DFT results

rutile TiO2 (space group P42/mnm), H_{i}–H_{i} complex, charge 0, spin 1, about C1 symmetry, nucleus: Ti with 6 O at 1.98 to 2.04 Å, with the most spin | DD-PBE0 on HSE06 geometries (remark: not checked against measurements) | ⁴⁷Ti quadrupolar coupling constant 27.6 MHz
4H-SiC (space group P63mc), point defect Ti_{i}, 4H polytype, charge +3, spin 1/2, about Cs symmetry, nucleus: Ti with 6 C at 1.96 to 2.42 Å and 6 Si at 2.23 to 2.54 Å, part of the defect and with the most spin | r²SCAN on HSE06 geometries (remark: not checked against measurements; a mean over unlike nuclei or directions) | ⁴⁷Ti quadrupolar coupling constant 35.0 MHz
β-Si3N4 (space group P63/m), Ti on Si's site next to interstitial H, charge 0, spin 1/2, about Cs symmetry, nucleus: Ti with 5 N at 1.91 to 2.54 Å and 1 H at 2.32 Å, part of the defect and with the most spin | DFT-HSE06 (remark: not checked against measurements) | ⁴⁷Ti quadrupolar coupling constant 51.5 MHz | EFG asymmetry parameter η 0.47
bixbyite In2O3 (space group Ia-3), Ti_{In}–Va_{In} complex, charge -1, spin 1/2, on the In site with 6 O at a mean 2.18 Å and the In site with 6 O at a mean 2.19 Å, about C1 symmetry, nucleus: Ti with 6 O at 1.82 to 2.22 Å, part of the defect, 5.28 Å from the atom with the most spin | r²SCAN on HSE06 geometries (remark: not checked against measurements; this charge is never the stable one) | ⁴⁷Ti quadrupolar coupling constant -30.4 MHz
monoclinic HfO2, point defect Ti_{Hf}, charge +1, spin 1/2, about C1 symmetry, nucleus: Ti with 7 O at 1.88 to 2.24 Å, part of the defect, 2.07 Å from the atom with the most spin | PBEsol on HSE06 geometries (remark: not checked against measurements) | ⁴⁷Ti quadrupolar coupling constant 11.9 MHz